{"formula": "LiEuTiO₄", "sg": "Pbcm", "xc": "HSE06", "calculated E_gap [eV]": 3.07}
{"formula": "FrLiMgS₂", "sg": "I4̄m2", "xc": "r2SCAN+rVV10", "hole effective mass in the ab plane [mₑ]": 2.9, "hole eff. mass (c direction) [mₑ]": 3.0}
{"formula": "Ca2ZnSbN", "sg": "P4/mmm", "xc": "r²SCAN", "d_NN(Zn–N) [Å]": 2.01, "d_NN(Ca–N) [Å]": 2.50, "d_NN(Ca–Sb) [Å]": 3.20}
{"formula": "Ba₂PdZn₆", "sg": "P3̄m1", "xc": "r²SCAN", "real part ε_1 of the complex permittivity for 633 nm light": -10, "imaginary part of the dielectric function at 633 nm": 15}
{"formula": "HfTiS₄", "sg": "P2/m", "xc": "r2SCAN+rVV10 shifted to the HSE06 gap", "refractive index along the c axis at 589 nm": 3.38, "refractive index along the b axis at 589 nm": 4.13, "refractive index along the a axis at 589 nm": 4.41}
{"formula": "CdBeTe2", "sg": "I-42d", "xc": "r2SCAN + SOC", "bandgap (r2SCAN, SOC included) [eV]": 2.08}
{"formula": "YbZr2Ru3", "sg": "P4/mmm", "xc": "r²SCAN", "formation energy [eV/atom]": -0.55}
{"formula": "Y₅Cu₂Sb", "sg": "I4/mcm", "xc": "r²SCAN", "maximum ρλ over the transport axes [×10⁻¹⁶ Ω m²]": 27.9}
{"formula": "YRhTe", "sg": "F4̄3m", "xc": "r²SCAN", "yttrium 4d occupation number per atom": 2.1, "Y 4d-band center vs. VBM (occupied states) [eV]": -2.78, "rhodium 4d occupation number per atom": 8.5, "Rh 4d-band center vs. VBM (occupied states) [eV]": -2.32, "tellurium 5s occupation number per atom": 1.6, "Te 5s-band center vs. VBM (occupied states) [eV]": -12.52}
{"formula": "MnCrI4", "sg": "C2/m", "xc": "r2SCAN+U+rVV10", "principal component of the electric field gradient at the manganese site [×10²¹ V/m²]": -2.42, "EFG asymmetry parameter η at the Mn site": 0.02, "Mn quadrupolar coupling magnitude [MHz]": 19.3, "highest pure quadrupole resonance frequency of manganese [MHz]": 5.79, "principal component of the electric field gradient at the chromium site [×10²¹ V/m²]": 8.93, "EFG asymmetry parameter η at the Cr site": 0.07}
{"formula": "ScNi₆Ge₆", "sg": "Immm", "xc": "r²SCAN", "unscreened plasma frequency [eV]": 3.22, "v_F,rms [×10⁵ m/s]": 4.25, "product of resistivity and mean free path [×10⁻¹⁶ Ω m²]": 21.9, "smallest intraband plasma frequency [eV]": 2.44, "max. plasma freq. [eV]": 4.18, "resistivity–mean free path product along the best axis [×10⁻¹⁶ Ω m²]": 14.5}
{"formula": "SrCaBr₄", "sg": "P2/m", "xc": "r2SCAN+rVV10 shifted to the HSE06 gap", "energy at which direct absorption first reaches 1 per micrometre [eV]": 5.87, "calculated absorption onset energy minus bandgap [eV]": 0.32, "energy at which direct absorption first reaches 10 per micrometre [eV]": 6.32, "direct-transition absorption coefficient α(589 nm) [per μm]": 0.00, "ideal solar cell efficiency for a 0.5 μm thick absorber with direct absorption only [%]": 0.0}
{"formula": "Ti₂IrPtCu₂Al₂", "sg": "P4̄m2", "xc": "r²SCAN", "calculated SOC-corrected band gap [eV]": 0.00}
{"formula": "Pt4Cu3Si", "sg": "I4/mmm", "xc": "r²SCAN", "maximum ρλ over the transport axes [×10⁻¹⁶ Ω m²]": 12.6}
{"formula": "Ba₇Sc₆Al₂O₁₉", "sg": "P6₃/mmc", "xc": "r²SCAN", "band-gap shift per unit pressure [meV/GPa]": 12.2, "calculated band-gap deformation potential dE_g/d ln V [eV]": -1.47, "calculated rate of change of the minimum vertical gap with the natural logarithm of volume [eV]": -1.47, "bulk modulus B [GPa]": 121}
{"formula": "V₃Fe", "sg": "P4/mmm", "xc": "r²SCAN", "net spin moment [Bohr magnetons per atom]": 0.08}